First-principles data

compound & functional & spacing [Å] \\
\hline
Cu(001) on top of rock salt-type CaO(110) & r²SCAN+rVV10 & 2.27 \\
Rh(111) on top of wolframite-type InTaO4(010) & r²SCAN+rVV10 & 2.13 \\
Pd(111) on ZrO2(210) (polar orthorhombic hafnia structure) & r²SCAN+rVV10 & 1.91 \\
Al3Sc(111) on TiC(110) (rock salt structure) & r²SCAN+rVV10 & 1.66 \\
Cu(111) on top of B-type pentoxide-type Ta2O5(111) & r²SCAN+rVV10 & 1.67 \\
Au(111) on top of Ga2O3(100) (β-gallia type) & r²SCAN+rVV10 & 2.69 \\
Au(001) on top of rutile-type ZnF2(110) & r²SCAN+rVV10 & 2.09 \\
Au(001) on top of ZrO2(101) (tetragonal zirconia type) & r²SCAN+rVV10 & 2.08 \\
Pb(111) on top of GeO2(110) (rutile type) & r²SCAN+rVV10 & 2.44 \\
CuAu(101) on top of monoclinic tungsten trioxide-type WO3(001) & r²SCAN+rVV10 & 1.80 \\
W(110) on Sc2O3(110) (bixbyite structure) & r²SCAN+rVV10 & 1.78 \\
Rh(001) on top of M′-fergusonite-type YTaO4(−111) & r²SCAN+rVV10 & 1.86 \\